First-principles data

When the gas-phase reaction AlCl3(OH2) → AlCl3 + H2O is calculated with PBE0-D3(BJ), the Al-O distance to the leaving ligand in the reactant is 1.946 Å, the total Wiberg-Mayer bond order to the leaving ligand is 0.34, the relaxed force constant of the bond that breaks is 120 N/m, the Bader charge on the leaving ligand in the reactant is 0.01 e and the electronic dissociation energy to unrelaxed fragments is 142 kJ/mol.

We ran PBE0-D3(BJ) on the gas-phase reaction AlEt3(OMe2) → AlEt3 + Me2O and found that its Al-O distance to the leaving ligand in the reactant is 2.013 Å, its total Wiberg-Mayer bond order to the leaving ligand is 0.34, its relaxed force constant of the bond that breaks is 84 N/m, its Bader charge on the leaving ligand in the reactant is 0.00 e and its electronic dissociation energy to unrelaxed fragments is 112 kJ/mol.

We ran PBE0-D3(BJ) on the gas-phase reaction AlMe2(OAc) → AlMe2 + OAc and found that its Al-O distance to the leaving ligand in the reactant is 1.917 Å, its total Wiberg-Mayer bond order to the leaving ligand is 0.79, its Bader charge on the leaving ligand in the reactant is -0.88 e and its electronic dissociation energy to unrelaxed fragments is 581 kJ/mol.

When the gas-phase reaction AlCl2(acac) → AlCl2 + acac (acac: acetylacetonato) is calculated with PBE0-D3(BJ), the Al-O distance to the leaving ligand in the reactant is 1.798 Å, the total Wiberg-Mayer bond order to the leaving ligand is 0.98, the Bader charge on the leaving ligand in the reactant is -0.84 e and the electronic dissociation energy to unrelaxed fragments is 645 kJ/mol.